{"formula": "3C-SiC (space group F-43m) doped with 3.0×10²¹ cm⁻³ Mg occupying 6.25% of the C sites", "case": "neutral dopant in a 3m configuration, repeated periodically, cell clamped at the dopant-free r2SCAN lattice, SO coupling ignored", "xc": "r2SCAN meta-GGA", "remark": "not checked against measurements; another form is close in energy, and other methods may prefer it", "shift on doping of the fourth-lowest level into which the valence band edge splits [eV]": 1.817, "spectral weight of the fourth-lowest level into which the valence band edge splits [%]": 10}